First-principles data

| Formula | Space group | Functional | Result |
|---|---|---|---|
| Na$_{2}$Sn$_{2}$Se$_{3}$ | I2$_{1}$3 | the study of doping limits (r2SCAN, against HSE06's band edges) | n-type doping limit (E$_{CBM}$ − E$_{F}$) 0.54 eV |
| gallium(III) telluride | Cc | the study of doping limits (r2SCAN, against HSE06's band edges) | n-type doping limit (E$_{CBM}$ − E$_{F}$) 0.16 eV; VBM-referenced Fermi energy at the hole-doping limit -0.19 eV |
| orthorhombic sodium tantalate | Pnma | the study of doping limits (r2SCAN, against HSE06's band edges) | n-type doping limit (E$_{CBM}$ − E$_{F}$) -0.63 eV |
| LiCuIn2Te4 | I-4 | the study of doping limits (r2SCAN, against HSE06's band edges) | n-type doping limit (E$_{CBM}$ − E$_{F}$) 0.38 eV; VBM-referenced Fermi energy at the hole-doping limit 0.12 eV |